DFT results

Compound	Space group	Theory	Magnetic moment per atom [μB per atom]
rhombohedral NiMn$_2$ReO$_6$	R3	r2SCAN+U	0.90